First-principles data

Within r²SCAN, substitutional Ru on the Al site (Ru_Al) in alpha-Al2O3 [R-3c] (net spin 1 μB at charge 0 and 0 μB at charge -1) (remark: such barriers missed their lab check, and real ones can be far lower) is found to have a classical barrier for electron capture at charge state 0 (configuration-coordinate diagram) of 1.53 eV, an Eb (Marcus), electron capture, q = 0 of 1.40 eV and a Marcus activation energy for hole capture by the defect in charge state -1 of 1.65 eV. Within HSE, substitutional Te on the O site (Te_O) in β-Ga2O3 [C2/m] (on the O site with 3 Ga neighbours at a mean 1.91 Å, net spin 0 μB at charge +2 and 1 μB at charge +1) (remark: a lower electronic state was found; one charge is never the lowest (negative U); one vibration describes it poorly; from an extrapolated curve; such barriers missed their lab check, and real ones can be far lower) is found to have a classical barrier for electron capture at charge state +2 (configuration-coordinate diagram) of 0.00 eV. The N–vacancy complex (N_O–V_O) in ZnGaInO4 [P2/m] (with its cations ordered, on the O site with 2 Ga + 2 Zn neighbours at a mean 2.03 Å and the O site with 3 In + 1 Zn neighbours at a mean 2.12 Å, net spin 1 μB at charge +2 and 0 μB at charge +1, in a metastable form at charge +1) was studied in r²SCAN (remark: the pair isn't bound at some charges; such barriers missed their lab check, and real ones can be far lower), where its classical barrier for electron capture at charge state +2 (configuration-coordinate diagram) equals 0.02 eV, its Eb (Marcus), electron capture, q = +2 equals 0.02 eV, its classical h⁺ capture barrier (CCD curve crossing, q_initial = +1) equals 0.02 eV and its Marcus activation energy for hole capture by the defect in charge state +1 equals 0.02 eV. Substitutional N on the O site (N_O) in monoclinic HfO2 [P21/c] (on the O site with 3 Hf neighbours at a mean 2.08 Å, net spin 1 μB at charge 0 and 0 μB at charge -1, in a metastable form at charge -1) was studied in HISS (remark: one charge is never the lowest (negative U); such barriers missed their lab check, and real ones can be far lower), where its classical barrier for electron capture at charge state 0 (configuration-coordinate diagram) equals 1.30 eV and its Eb (Marcus), electron capture, q = 0 equals 1.16 eV. Within DD-r²SCAN, substitutional Os on the Si site (Os_Si) in β-Si3N4 [P63/m] (net spin 0 μB at charge 0 and 1 μB at charge -1) (remark: the carrier changes its orbital on the way; from an extrapolated curve; such barriers missed their lab check, and real ones can be far lower) is found to have a classical barrier for electron capture at charge state 0 (configuration-coordinate diagram) of 1.40 eV. Within DD-r²SCAN, Ca on Ga's site in wurtzite GaN [P63mc] (net spin 1 μB at charge 0 and 0 μB at charge -1) (remark: such barriers missed their lab check, and real ones can be far lower) is found to have a classical barrier for electron capture at charge state 0 (configuration-coordinate diagram) of 1.83 eV. Within HSE, interstitial Cr in diamond cubic Si [Fd-3m] (net spin 5 μB at charge +1 and 4 μB at charge 0) (remark: one charge would lose its carrier to a band; depends on the cell's size; such barriers missed their lab check, and real ones can be far lower) is found to have a classical barrier for electron capture at charge state +1 (configuration-coordinate diagram) of 0.00 eV and an Eb (Marcus), electron capture, q = +1 of 0.00 eV. Within DD-r²SCAN, S on Si's site in 4H-SiC [P63mc] (on the quasi-cubic site of Si, net spin 0 μB at charge +2 and 1 μB at charge +1) (remark: the same atoms are lower as another defect; the carrier changes its orbital on the way; from an extrapolated curve; such barriers missed their lab check, and real ones can be far lower) is found to have a classical barrier for electron capture at charge state +2 (configuration-coordinate diagram) of 0.06 eV. Within DD-r²SCAN, a Pt substitutional (Pt_Ge) in Ge (net spin 1 μB at charge -1 and 0 μB at charge -2) (remark: the spin is unsure; the carrier changes its orbital on the way; from an extrapolated curve; such barriers missed their lab check, and real ones can be far lower) is found to have a classical h⁺ capture barrier (CCD curve crossing, q_initial = -2) of 0.59 eV. Substitutional Fe on the Si site (Fe_Si) in low quartz (SiO2) (net spin 5 μB at charge -1 and 4 μB at charge -2) was studied in DD-r²SCAN (remark: such barriers missed their lab check, and real ones can be far lower), where its classical barrier for electron capture at charge state -1 (configuration-coordinate diagram) equals 0.03 eV and its Eb (Marcus), electron capture, q = -1 equals 0.02 eV. Within HISS, substitutional Ge on the N site (Ge_N) in AlN (net spin 1 μB at charge 0 and 0 μB at charge -1) (remark: from an extrapolated curve; such barriers missed their lab check, and real ones can be far lower) is found to have a classical h⁺ capture barrier (CCD curve crossing, q_initial = -1) of 2.47 eV. Within HISS, substitutional S on the O site (S_O) in monoclinic ZrO2 (on the O site with 3 Zr neighbours at a mean 2.09 Å, net spin 0 μB at charge 0 and 1 μB at charge -1) (remark: from an extrapolated curve; such barriers missed their lab check, and real ones can be far lower) is found to have a classical barrier for electron capture at charge state 0 (configuration-coordinate diagram) of 0.07 eV and an Eb (Marcus), electron capture, q = 0 of 0.08 eV.